DFT results

formula	space group	case	theory	result
O4 Ti1 W1	Pc	-	GGA-PBE	average Ti-site bond length (7 nearest neighbors) 2.076 Å
Nb1 Si2 Ti1	Pmmm	+3% strain along [010], no Poisson relaxation	DFT-LDA	mean nearest-neighbor separation 2.609 Å; shortest bond length from Nb to its first coordination sphere 2.609 Å; longest Nb–neighbour distance in the first coordination sphere 2.934 Å